{"compound": "ilmenite-type ZnGeO3", "space_group": "R-3", "method": "r2SCAN", "density ρ [g/cc]": 6.26, "E_hull (compound itself excluded from the hull) [meV per atom]": 16, "atomisation energy per atom [eV per atom]": 4.53}
{"compound": "BiCoZr", "space_group": "F-43m", "method": "r²SCAN+rVV10", "density ρ [g/cc]": 10.19, "E_hull (compound itself excluded from the hull) [meV per atom]": -93, "atomisation energy per atom [eV per atom]": 4.94}
{"compound": "H₈O₈SnSr₂", "space_group": "P2₁/c", "method": "r²SCAN+rVV10", "density ρ [g/cc]": 3.90, "E_hull (compound itself excluded from the hull) [meV per atom]": -12, "atomisation energy per atom [eV per atom]": 4.32}
{"compound": "Ti2CAs", "space_group": "P63/mmc", "system": "no spin", "method": "r2SCAN", "density ρ [g/cc]": 5.72, "atomisation energy per atom [eV per atom]": 5.97, "DOS at EF [per eV per atom]": 0.64}
{"compound": "CaLaMgTaO6", "space_group": "P21", "method": "r2SCAN", "density ρ [g/cc]": 6.48, "E_hull (compound itself excluded from the hull) [meV per atom]": -26, "atomisation energy per atom [eV per atom]": 6.67}
{"compound": "Sc₅Te₄", "space_group": "I4/m", "method": "r2SCAN", "density ρ [g/cc]": 4.98, "E_hull (compound itself excluded from the hull) [meV per atom]": 53, "atomisation energy per atom [eV per atom]": 4.40, "DOS at EF [per eV per atom]": 0.74}
{"compound": "ordered Mg₀.₅Zn₀.₅S", "space_group": "P-4m2", "method": "r2SCAN", "density ρ [g/cc]": 3.03, "E_hull (compound itself excluded from the hull) [meV per atom]": 31, "atomisation energy per atom [eV per atom]": 3.57}
{"compound": "MgRh2Sb", "space_group": "Fm-3m", "method": "r2SCAN", "density ρ [g/cc]": 9.30, "E_hull (compound itself excluded from the hull) [meV per atom]": 67, "atomisation energy per atom [eV per atom]": 4.33, "DOS at EF [per eV per atom]": 0.54}
{"compound": "LaNb₂Os₂", "space_group": "I4/mmm", "method": "r²SCAN+rVV10", "density ρ [g/cc]": 11.20, "E_hull (compound itself excluded from the hull) [meV per atom]": 10, "atomisation energy per atom [eV per atom]": 7.22, "DOS at EF [per eV per atom]": 0.62}
{"compound": "ZrMn4Si2", "space_group": "P42/mnm", "method": "r2SCAN", "density ρ [g/cc]": 6.14, "E_hull (compound itself excluded from the hull) [meV per atom]": 39, "atomisation energy per atom [eV per atom]": 4.44, "DOS at EF [per eV per atom]": 0.49}
{"compound": "Ag2MgSnS4", "space_group": "P-4", "method": "r2SCAN", "density ρ [g/cc]": 3.30, "atomisation energy per atom [eV per atom]": 3.36}
{"compound": "Gd(C₆H₄O₃N)(SO₄)·2H₂O", "space_group": "P-1", "method": "r²SCAN+rVV10", "density ρ [g/cc]": 2.57, "E_hull (compound itself excluded from the hull) [meV per atom]": 99, "atomisation energy per atom [eV per atom]": 5.06}
{"compound": "C₄MgSc₃", "space_group": "Immm", "method": "r2SCAN", "density ρ [g/cc]": 3.55, "E_hull (compound itself excluded from the hull) [meV per atom]": 30, "atomisation energy per atom [eV per atom]": 5.99, "DOS at EF [per eV per atom]": 0.24}
{"compound": "AgTe₃", "space_group": "Im-3m", "method": "vdW-DF-cx", "density ρ [g/cc]": 7.35, "E_hull (compound itself excluded from the hull) [meV per atom]": 9, "DOS at EF [per eV per atom]": 0.64}
{"compound": "N₃PSi", "space_group": "P2₁", "method": "r²SCAN+rVV10", "density ρ [g/cc]": 3.02, "E_hull (compound itself excluded from the hull) [meV per atom]": 7, "atomisation energy per atom [eV per atom]": 5.42}
{"compound": "MgNa₂O₄Si", "space_group": "Pc", "method": "r2SCAN", "density ρ [g/cc]": 2.68, "E_hull (compound itself excluded from the hull) [meV per atom]": -9, "atomisation energy per atom [eV per atom]": 5.16}
{"compound": "Ba₂Ir₃O₈", "space_group": "C2/m", "method": "r2SCAN", "density ρ [g/cc]": 8.24, "atomisation energy per atom [eV per atom]": 5.27}
{"compound": "geikielite (magnesium metatitanate)", "space_group": "R-3", "experiment": "density 3.85 g/cm³ (hexagonal, 298 K)", "method": "r2SCAN", "density ρ [g/cc]": 3.90, "E_hull (compound itself excluded from the hull) [meV per atom]": -20, "atomisation energy per atom [eV per atom]": 6.22}
{"compound": "Lu₂MnSe₄ spinel", "method": "r2SCAN", "density ρ [g/cc]": 6.43, "E_hull (compound itself excluded from the hull) [meV per atom]": 1, "atomisation energy per atom [eV per atom]": 4.90}
{"compound": "BaCr2O4", "space_group": "Pmmn", "experiment": "BaCr2O4 (orthorhombic): density 4.9 g/cm³", "method": "r²SCAN+U", "density ρ [g/cc]": 5.37, "E_hull (compound itself excluded from the hull) [meV per atom]": -64}
{"compound": "Li₆O₄Zn", "space_group": "P4₂/nmc", "method": "r2SCAN", "density ρ [g/cc]": 2.91, "E_hull (compound itself excluded from the hull) [meV per atom]": -10, "atomisation energy per atom [eV per atom]": 3.96}
{"compound": "Ga₅Ta₆", "space_group": "P6₃/mmc", "method": "r2SCAN", "density ρ [g/cc]": 12.82, "E_hull (compound itself excluded from the hull) [meV per atom]": 80, "atomisation energy per atom [eV per atom]": 5.85, "DOS at EF [per eV per atom]": 0.46}
{"compound": "BiSr₂", "space_group": "I4/mmm", "experiment": "density 5.75 g/cm³ (La2Sb type, X-ray diffraction)", "method": "r2SCAN", "density ρ [g/cc]": 5.38, "E_hull (compound itself excluded from the hull) [meV per atom]": 24, "atomisation energy per atom [eV per atom]": 2.90, "DOS at EF [per eV per atom]": 0.30}
{"compound": "EuScGe", "space_group": "I4/mmm", "method": "r2SCAN", "density ρ [g/cc]": 5.82, "E_hull (compound itself excluded from the hull) [meV per atom]": 16, "atomisation energy per atom [eV per atom]": 4.11, "DOS at EF [per eV per atom]": 0.34}